Simulation summary

AgSrP (P6$_3$/mmc, hexagonal) by the study of doping limits (r2SCAN, against HSE06's band edges) => E$_{CBM}$ − E$_{pin}$ for n-type doping 0.57 eV, p-type pinning energy relative to the VBM -1.37 eV, minimum of the electron and hole doping limits -1.37 eV
PtCa$_3$As$_2$ (Pnma, orthorhombic) by the study of doping limits (r2SCAN+rVV10, against HSE06's band edges) => E$_{CBM}$ − E$_{pin}$ for n-type doping -0.43 eV, p-type pinning energy relative to the VBM -0.74 eV, minimum of the electron and hole doping limits -0.74 eV
MgSb$_4$Te$_7$ (P$\bar{3}$m1, trigonal) by the study of doping limits (r2SCAN+rVV10, against HSE06's band edges) => E$_{CBM}$ − E$_{pin}$ for n-type doping 0.491 eV, p-type pinning energy relative to the VBM 0.09 eV
Ba$_3$SbBO$_3$ (P6$_3$/mmc, hexagonal) by the study of doping limits (r2SCAN, against HSE06's band edges) => E$_{CBM}$ − E$_{pin}$ for n-type doping -0.25 eV
Lu3AlO6 (R-3) by the study of doping limits (r2SCAN, against HSE06's band edges) => E$_{CBM}$ − E$_{pin}$ for n-type doping 0.33 eV, p-type pinning energy relative to the VBM 0.64 eV
tetragonal lead(II) tellurite by the study of doping limits (r2SCAN, against HSE06's band edges) => E$_{CBM}$ − E$_{pin}$ for n-type doping 0.90 eV, p-type pinning energy relative to the VBM 1.41 eV
BaSi7P10 (P1) by the study of doping limits (r2SCAN, against HSE06's band edges) => E$_{CBM}$ − E$_{pin}$ for n-type doping -0.66 eV, p-type pinning energy relative to the VBM 0.10 eV, larger of the n-type and p-type doping limits 0.10 eV
Ag2CuAsO4 (P1) by the study of doping limits (r2SCAN, against HSE06's band edges) => E$_{CBM}$ − E$_{pin}$ for n-type doping 0.04 eV, p-type pinning energy relative to the VBM -0.28 eV, minimum of the electron and hole doping limits -0.28 eV
HgCrO$_4$ (mercury(II) chromate) (Cmcm, orthorhombic) by the study of doping limits (r2SCAN, against HSE06's band edges) => E$_{CBM}$ − E$_{pin}$ for n-type doping 0.37 eV, p-type pinning energy relative to the VBM 0.95 eV, minimum of the electron and hole doping limits 0.37 eV
Cu2MgSiS4 (Pmn21) by the study of doping limits (r2SCAN+rVV10, against HSE06's band edges) => E$_{CBM}$ − E$_{pin}$ for n-type doping 2.05 eV, p-type pinning energy relative to the VBM 0.14 eV, larger of the n-type and p-type doping limits 2.05 eV
Ga$_5$As$_3$Te$_3$ (Pmm2, orthorhombic) by the study of doping limits (r2SCAN, against HSE06's band edges) => E$_{CBM}$ − E$_{pin}$ for n-type doping 0.06 eV, p-type pinning energy relative to the VBM -0.75 eV, minimum of the electron and hole doping limits -0.75 eV
InSbS$_3$ (Cmc2$_1$, orthorhombic) by the study of doping limits (r2SCAN+rVV10, against HSE06's band edges) => E$_{CBM}$ − E$_{pin}$ for n-type doping 0.34 eV, p-type pinning energy relative to the VBM -0.34 eV
TiDyO$_3$Cl (C2/m, monoclinic) by the study of doping limits (r2SCAN, against HSE06's band edges) => E$_{CBM}$ − E$_{pin}$ for n-type doping -0.27 eV, p-type pinning energy relative to the VBM 1.69 eV, minimum of the electron and hole doping limits -0.27 eV
monoclinic zinc metasilicate pyroxene by the study of doping limits (r2SCAN, against HSE06's band edges) => E$_{CBM}$ − E$_{pin}$ for n-type doping 0.70 eV
ZrNa$_2$Se$_3$ (C2/m, monoclinic) by the study of doping limits (r2SCAN+rVV10, against HSE06's band edges) => E$_{CBM}$ − E$_{pin}$ for n-type doping -0.28 eV, p-type pinning energy relative to the VBM 0.11 eV, larger of the n-type and p-type doping limits 0.11 eV
Zn$_2$AgBO$_4$ (I$\bar{4}$2m, tetragonal) by the study of doping limits (r2SCAN, against HSE06's band edges) => E$_{CBM}$ − E$_{pin}$ for n-type doping 1.20 eV, p-type pinning energy relative to the VBM 0.22 eV